First-principles data

half-Heusler ScPdSb / r2SCAN / wavenumber of the lowest-lying optical phonon at the Brillouin zone centre (negative if imaginary) 167.6 cm-1
SbGaAs2 (space group R3m) / PBE / wavenumber of the lowest-lying optical phonon at the Brillouin zone centre (negative if imaginary) 28.93 cm-1